[hybrid DFT (HSE06)] 4H-carborundum, defect pair of a carbon-on-silicon antisite defect and a sulfur dopant on a carbon site, 4H polytype, charge +1, spin 1/2, on the hexagonal site of C and the quasi-cubic site of Si, about Cs symmetry: net unpaired spin on all carbon atoms combined = 0.71 electrons, net unpaired spin on all sulfur atoms combined = 0.04 electrons, net unpaired spin on all silicon atoms combined = 0.25 electrons